Computed values

At the r2SCAN+rVV10 level, MoO2Cl2 adsorbed on a full inhibitor layer of (dimethylamino)trimethylsilane (bound by SiMe3(NMe2) → SiC5H14N* + ½ H2; 2.2 per nm²) on pristine Ru(101̄0) (0.92 nm² cell) (remark: r2SCAN+rVV10's magnetism here may be an artefact) shows a shortest adsorbate–surface O–Ru distance (O of the adsorbate, Ru of the surface) of 1.98 Å, a shortest adsorbate–surface Mo–Ru distance (Mo of the adsorbate, Ru of the surface) of 2.50 Å, a height of the precursor Mo atom above the topmost heavy atom of the undisturbed layer of -3.7 Å and a net molecular charge in the adsorbed state (Bader partitioning) of -1.14 e.